Simulation summary

crystal, symmetry, case, method, remark, result
dissociation of adsorbed HCOOH into adsorbed HCOO and H on Ni(111), -, -, optB88-vdW//rev-vdW-DF2, not checked against measurements, reaction energy (each species adsorbed separately) -0.73 eV
a free-standing (011) film of 8 cation layers cut from polar orthorhombic (Pca21) HfO2, -, "polar axis c, at -3% biaxial strain, with 1 × (OH⁻ added on the positive face and H⁺ added on the negative face) per 35 Å² cell", HSE06 on r2SCAN+rVV10 geometries, not checked against measurements; it may have no barrier to the lower form; sensitive to the arrangement of H; only metastable; the k-mesh can miss a band edge, ionisation energy (polarization's positive face) 7.58 eV; ionisation energy (polarization's negative face) 6.76 eV; electron affinity (polarization's positive face) 2.15 eV; electron affinity (polarization's negative face) 1.32 eV; computed band gap (counting any surface states) 5.44 eV
gaseous TeO2Br2, -, name: dibromodioxotellurium, ωB97M-V//ωB97X-D3(BJ), not checked against measurements, vertical ionization energy 11.32 eV; adiabatic ionization energy 10.66 eV; vertical electron affinity 2.53 eV; adiabatic electron affinity 3.75 eV; anion vertical detachment energy 4.68 eV
"a fault with a vector of about [0.66 -0.34 0.19], which began as the Al-rich antiphase boundary on (1 1 1) with displacement vector 1/2[1 -1 1] in CsCl-type RhAl", -, -, DFT-PBEsol, not checked against measurements; it slid to another displacement vector as it relaxed, antiphase boundary energy (at the chemical potential of elemental Al) 0.208 J/m²
the aqueous equilibrium [TiF(H2O)5]³⁺ + F⁻ ⇌ [TiF2(H2O)4]²⁺ + H2O, -, -, r2SCAN-D4/SMD//B3LYP-D4 with no outer waters, the same calculation in ωB97M-V/SMD missed its lab check; the method's mean absolute error on like measurements is 8.8 log units, log10 of the binding constant at 25 °C 36.8
decomposition of the MoH adsorbate to Mo and H adatoms on molybdenum (110), -, -, RPBE//rev-vdW-DF2, this method puts whole depositions too far uphill, reaction energy (each species adsorbed separately) -0.16 eV
"Zr2Si(101)-Zr (CuAl2 prototype), flat clean surface", -, "termination with the outermost layer 0.38 Å above the (Si) layer beneath it, primitive surface unit cell", LAK + Boltzmann transport, the same calculation in r2SCAN missed its lab check on pure metals, "diffuseness 1 - p of electron scattering (share of drift momentum lost, 0 if specular) 0.669; added resistivity times thickness per surface of a thick film (averaged over current directions) 38.35 μΩ cm nm; added resistivity times thickness per surface of a thick film (current along [010]) 28.83 μΩ cm nm; added resistivity times thickness per surface of a thick film (current along [10-1]) 48.45 μΩ cm nm; diffuseness 1 - p of electron scattering (share of drift momentum lost, 0 if specular) (before relaxation) 0.688; added resistivity times thickness per surface of a thick film (if it were fully diffuse) 57.31 μΩ cm nm"
InGaZnO4, "P2/m, no. 10", "vacancy on the Zn sublattice (VZn), Ga and Zn ordered in rows, charge +1, spin 1/2, about C1 symmetry, nucleus: In with 6 O at 2.09 to 2.37 Å, 2.37 Å from the atom with the most spin", DFT-HSE06, the state is in doubt; the isotropic part lacks core polarization, isotropic ¹¹⁵In hyperfine coupling a -55.1 MHz; axial ¹¹⁵In hyperfine coupling b (A∥ = a + 2b) 7.02 MHz
P21/c monoclinic phase of Hf0.5Zr0.5O2 with La dopants at 12.5% of cation sites and charge-neutralizing O vacancies at 3.12% of sites, -, "cell and ions relaxed to zero stress, single Hf14Zr14La4O62 SQS cell", DFT-HSE06, not checked against measurements, mean optical permittivity 4.31
adlayer of ZrCp on Si-terminated ZrSi2(021) (axes c < a < b), -, 1.53 nm² of surface per periodic cell, RPBE//rev-vdW-DF2, not checked against measurements; lies above a mixture of thinner and denser layers in rev-vdW-DF2, "mean formation energy per adsorbate (4.6 per nm², against Zr(s), CH4(g) and H2(g)) 5.58 eV"
neutral Mo atom interacting with a neutral Cs atom in vacuum, -, "most stable electronic state found, E = 0 for the dissociated atoms", scalar-relativistic MP2, not checked against measurements, interaction energy (0.35 Å apart) 8740.5 eV; interaction energy (0.4 Å apart) 6024.4 eV; interaction energy (0.45 Å apart) 4346.1 eV; interaction energy (0.5 Å apart) 3233.5 eV; interaction energy (0.6 Å apart) 1854.0 eV; interaction energy (0.7 Å apart) 1076.6 eV
Al(CF3)2⁺ (rearranged structure) + CF3⁻ ion-pair channel of electron collisions with Al(CF3)3 in the gas phase, -, -, ωB97M-V//ωB97X-D3(BJ), not checked against measurements, thermochemical threshold energy at 0 K 6.45 eV
"SiH3CH3* → SiH2CH3* + H* on C49 TiSi2(021) (Si-terminated, a < c < b setting)", -, -, RPBE//rev-vdW-DF2, DFT didn't follow the whole path, energy of the transition state relative to the gas-phase reactant 0.49 eV
Hf(MeCp)2Me(OMe) adsorbed on amorphous SiO2 with 4.1 Si-CH3 per nm², -, molecularly adsorbed at 0.69 per nm², ωB97M-V//r2SCAN+rVV10, "not checked against measurements; one small patch, and a learned potential made the glass", adsorption energy (negative if bound) -0.83 eV
unsupported (001) nanosheet of 6 cation layers taken from the Pbcn polymorph of GeO2 (isostructural with α-PbO2), -, "indices based on a 4.3 × 5.3 × 4.8 Å unit cell, bare surfaces", one-shot HSE06 on r2SCAN+rVV10 orbitals and geometries, not checked against measurements; the k-mesh can miss a band edge, "electron affinity (from the bulk band edge, mean of both faces) 5.01 eV"
Gd substituting for Hf at the 180° domain wall on (100) in ferroelectric orthorhombic (Pca2_1) Hf0.5Zr0.5O2, -, "with the tetragonal pattern reversed and the polar layers in register, cations ordered in planes that alternate along c, charge -1, defect at (0, 0, 0) of the non-polar parent's cell, one defect per 51 Å² of wall", HSE06 on r2SCAN+rVV10 geometries, "not checked against measurements; uncorrected for its images' field, which can attract the wall", binding energy to the wall (positive if they attract) 0.179 eV; size of its energy difference between the two domains 0.007 eV